First-principles data

| Crystal | Case | Functional | Remark | Result |
|---|---|---|---|---|
| a Si vacancy near the interface of SiO2 on 4H-SiC(1-100) | 2.1 Å into the 4H-SiC from interface 2, at a site bonded to 4 C | HSE06 hybrid DFT | one site in one model | M_tot (spin) for charge state -3 1 Bohr magnetons; nearest C–C spacing across the vacancy for q = -3 3.24 Å; largest atomic Hirshfeld spin population, on C, charge state -3 0.56 Bohr magnetons |
| one H atom on free-standing graphene with a six-atom hole (one ring) whose 6 rim atoms each carry one H | at the transition state for passing through | HSE06-D3(BJ) on r²SCAN+rVV10 geometries | changing places with one of the sheet's atoms may be far easier; changing places with one of the sheet's atoms is probably far easier | total spin magnetic moment 1 Bohr magnetons |
| O_i near the SiO2/Si0.75Ge0.25(001) interface, Si0.75Ge0.25 strained to Si | 1.2 Å into the Si0.75Ge0.25 from interface 2, bonded to 2 Si at charge 0 | HSE06 hybrid DFT | one site in one model | M_tot (spin) for charge state 0 0.00 Bohr magnetons; d(O–Si), shortest bond of the O atom, q = 0 1.596 Å; net atomic charge on the O atom from IAO population analysis, charge state 0 -0.92 e |
| O-vacancy defect near the interface of an amorphous ZrO2 film on amorphous Al2O3 | 0.1 Å into the amorphous Al2O3 from interface 1, at a site bonded to 2 Al + 1 Zr | HSE06 hybrid DFT | one site in one model | M_tot (spin) for charge state -1 1 Bohr magnetons; nearest Al–Al spacing across the vacancy for q = -1 2.57 Å; largest atomic Hirshfeld spin population, on Zr, charge state -1 0.44 Bohr magnetons |
| interstitial F near the interface of amorphous HfO2 on amorphous InGa3Zn2O8 | 5.4 Å into the amorphous InGa3Zn2O8 from interface 1, bonded to 1 Ga at charge +1, bonded to 2 Zn at charge -1 | HSE06 hybrid DFT | one site in one model; the defect moves or rebonds away from this site | M_tot (spin) for charge state +1 0.00 Bohr magnetons; d(F–Ga), shortest bond of the F atom, q = +1 2.047 Å; net atomic charge on the F atom from IAO population analysis, charge state +1 -0.61 e |
| Hf replacing Ga near the interface of an amorphous HfO2 layer on amorphous InGaZnO4 | 2.2 Å into the amorphous InGaZnO4 from interface 1, at a site bonded to 5 O | HSE06 hybrid DFT | one site in one model | M_tot (spin) for charge state +1 0.00 Bohr magnetons; d(Hf–O), shortest bond of the Hf atom, q = +1 1.925 Å; net atomic charge on the Hf atom from IAO population analysis, charge state +1 1.54 e |
| Sn replacing Ga near the interface of an amorphous Al2O3 layer on amorphous InGaZnO4 | 0.4 Å into the amorphous InGaZnO4 from interface 2, at a site bonded to 5 O | HSE06 hybrid DFT | one site in one model | M_tot (spin) for charge state +1 0.00 Bohr magnetons; d(Sn–O), shortest bond of the Sn atom, q = +1 1.974 Å; net atomic charge on the Sn atom from IAO population analysis, charge state +1 1.76 e |
| In replacing Hf near the interface of an amorphous HfO2 layer on amorphous In3GaZn2O8 | 5.6 Å into the amorphous HfO2 from interface 2, at a site bonded to 6 O | HSE06 hybrid DFT | one site in one model | M_tot (spin) for charge state -1 0.00 Bohr magnetons; d(In–O), shortest bond of the In atom, q = -1 2.035 Å; net atomic charge on the In atom from IAO population analysis, charge state -1 1.19 e |
| interstitial H near the interface of Si3N4 on the polar faces of GaN | 5.0 Å into the amorphous Si3N4 from interface 1, the Ga face, (0001), of GaN against Si3N4, bonded to 1 N at charge +1, bonded to 1 Si at charge -1 | HSE06 hybrid DFT | one site in one model; its depth differs with its charge | M_tot (spin) for charge state +1 0.00 Bohr magnetons; d(H–N), shortest bond of the H atom, q = +1 1.023 Å; net atomic charge on the H atom from IAO population analysis, charge state +1 0.31 e |
| interstitial H atom near the interface of a Si3N4 layer on Si(111) | 0.6 Å into the amorphous Si3N4 from interface 1, bonded to 1 N at charge +1, bonded to 1 Si at charge -1 | HSE06 hybrid DFT | one site in one model; its rebonding leaves an atom further out short of a bond | M_tot (spin) for charge state 0 1 Bohr magnetons; d(H–Si), shortest bond of the H atom, q = 0 1.503 Å; net atomic charge on the H atom from IAO population analysis, charge state 0 -0.15 e; largest atomic Hirshfeld spin population, on Si, charge state 0 0.40 Bohr magnetons |
| H_i near the HfO2/InP(001) interface with In termination | 4.5 Å into the InP from interface 2, the lower cation-terminated (001) face of InP against HfO2, bonded to 1 H at charge +1, bonded to 1 In at charge -1 | HSE06 hybrid DFT | one site in one model; the defect moves or rebonds away from this site; its depth differs with its charge | M_tot (spin) for charge state +1 0.00 Bohr magnetons; d(H–H), shortest bond of the H atom, q = +1 0.748 Å; net atomic charge on the H atom from IAO population analysis, charge state +1 0.00 e |
| O vacancy with 2 N in place of 2 O beside it near the interface of SiO2 on the polar faces of GaN | 0.7 Å into the amorphous SiO2 from interface 1, the Ga face, (0001), of GaN against SiO2 | HSE06 hybrid DFT | one site in one model; the defect moves or rebonds away from this site | M_tot (spin) for charge state 0 0.00 Bohr magnetons |
| an O vacancy with added 2 H near the interface of monoclinic HfO2(001) on amorphous SiO2 | 2.5 Å into the monoclinic HfO2 from interface 1 | HSE06 hybrid DFT | one site in one model | M_tot (spin) for charge state 0 0.00 Bohr magnetons |
| interstitial oxygen near the interface of SiO2 on Si3N4 | 0.5 Å into the amorphous SiO2 from interface 2, bonded to 2 Si at charge +2, bonded to 2 Si at charge -2 | HSE06 hybrid DFT | one site in one model | M_tot (spin) for charge state +1 1 Bohr magnetons; d(O–Si), shortest bond of the O atom, q = +1 1.605 Å; net atomic charge on the O atom from IAO population analysis, charge state +1 -0.88 e; largest atomic Hirshfeld spin population, on N, charge state +1 0.37 Bohr magnetons |
| an O vacancy with added H near the interface of SiO2 on Si(001) | 1.1 Å into the amorphous SiO2 from interface 1 | HSE06 hybrid DFT | one site in one model | M_tot (spin) for charge state -1 0.00 Bohr magnetons; d(H–Si), shortest bond of the H atom, q = -1 1.447 Å; net atomic charge on the H atom from IAO population analysis, charge state -1 -0.15 e |
| an O vacancy with added NH near the interface of HfO2/SiO2 on Si(001) (model 2) | 0.0 Å into the Si from interface 1, the upper (001) face of Si against SiO2 | HSE06 hybrid DFT | one site in one model; the passivant doesn't stay bonded at the defect | M_tot (spin) for charge state -2 0.00 Bohr magnetons |
| Zn replacing Hf near the interface of an amorphous HfO2 layer on amorphous InGaZn4O7 | 5.9 Å into the amorphous HfO2 from interface 1, at a site bonded to 6 O | HSE06 hybrid DFT | one site in one model | M_tot (spin) for charge state -2 0.00 Bohr magnetons; d(Zn–O), shortest bond of the Zn atom, q = -2 1.940 Å; net atomic charge on the Zn atom from IAO population analysis, charge state -2 1.54 e |
| one Br atom on free-standing graphene with a four-atom hole (one C and its three neighbours) whose 6 rim atoms each carry one H | where it lands | RPBE-D3(0) on r²SCAN+rVV10 geometries | - | total spin magnetic moment 1 Bohr magnetons |
| V_N near the Al2SiO5/GaN(0001) interface | 0.8 Å into the GaN from interface 2, the N face, (000-1), of GaN against Al2SiO5, at a site bonded to 3 Ga + 1 Si | HSE06 hybrid DFT | one site in one model | M_tot (spin) for charge state -3 0.00 Bohr magnetons; nearest Ga–Ga spacing across the vacancy for q = -3 2.45 Å |
| interstitial H near the interface of SiO2 on Si0.5Ge0.5(001) strained to Si | 0.4 Å into the amorphous SiO2 from interface 2, bonded to 1 Si at charge +1, bonded to 1 Si at charge -1 | HSE06 hybrid DFT | one site in one model | M_tot (spin) for charge state -1 0.00 Bohr magnetons; d(H–Si), shortest bond of the H atom, q = -1 1.554 Å; net atomic charge on the H atom from IAO population analysis, charge state -1 -0.21 e |
| freestanding 1T-HfS2 monolayer with one Co adatom | - | HSE06 hybrid DFT | the spin is unsure; a carrier spreads over the cell; such sites, shapes and spins missed their lab check | net spin polarization N_↑ − N_↓ in the 0 charge state 3 Bohr magnetons |
| V_N–F pair near the Si3N4/Al0.25Ga0.75N heterointerface on the polar faces | 3.9 Å into the Al0.25Ga0.75N from interface 1, the metal face, (0001), of Al0.25Ga0.75N against Si3N4 | HSE06 hybrid DFT | one site in one model | M_tot (spin) for charge state 0 0.00 Bohr magnetons; d(F–Ga), shortest bond of the F atom, q = 0 1.866 Å; net atomic charge on the F atom from IAO population analysis, charge state 0 -0.46 e |
| adatom of F on the Se face of free-standing Janus 2H-WSSe monolayer | - | HSE06 hybrid DFT | such sites, shapes and spins missed their lab check | net spin polarization N_↑ − N_↓ in the +1 charge state 0.0 Bohr magnetons; nearest-neighbour F–Se distance in charge state +1 1.74 Å; vertical distance of F above the outermost atomic plane, charge +1 1.48 Å; F Bader charge, charge state +1 -0.60 e; net spin polarization N_↑ − N_↓ in the 0 charge state 1 Bohr magnetons; nearest-neighbour F–Se distance in charge state 0 2.00 Å |